Calculated properties

crystal & system & theory & remark & vertical charge transition level (charge +1 to 0) above the valence-band maximum of 4H-SiC [eV] & E(q = 0, geometry of q = +1) − E(q = 0, relaxed geometry) [eV] & mass-weighted displacement ΔQ between charge states +1 and 0 [amu^½ Å] \\
\hline
a C dangling bond (backed by three Si) near the interface of nitrided SiO2 on 4H-SiC(11-20) & 0.8 Å into the 4H-SiC from interface 2 & hybrid DFT (HSE06) & one site in one model; one charge is only metastable; this method failed its lab check & 0.09 & 0.46 & 1.0 \\